Calculated properties

According to r2SCAN, HfV3O8 in Immm has an energy of formation of -2.85 eV/atom.
According to HSE06, Zn6SeTe5 in P-4m2 (remark: doubtful: it includes the strain energy of another functional's geometry) has an energy of formation of -0.64 eV/atom.
According to HSE06, AlBGa4N6 in #146 has an energy of formation of -0.69 eV/atom.
At the AM05 level, Nb3B2 in P4/mbm shows an energy of formation of -0.69 eV/atom.
According to LAK, Ru4Sc3W in #123 has an energy of formation of -0.51 eV/atom.
At the RPA@r²SCAN level, F2Hg in #225 (remark: doubtful: it includes the strain energy of another functional's geometry) shows an energy of formation of -1.49 eV/atom. In the lab, F2Hg (Fm-3m) shows a formation enthalpy of -421 kJ/mol (cubic).
According to r²SCAN+SOC, As2MoSi2Ta in #99 has an energy of formation of -0.41 eV/atom.
According to HSE06, In2LaPdSi in #44 has an energy of formation of -0.68 eV/atom.